DFT results

Nb₃Ru₆In₂Ga (Immm)
functional: optB88-vdW
remark: doubtful: it includes the strain energy of another functional's geometry
energy of mixing from NbRu2Ga and NbRu2In in the Fm-3m structure: 6.246 meV/atom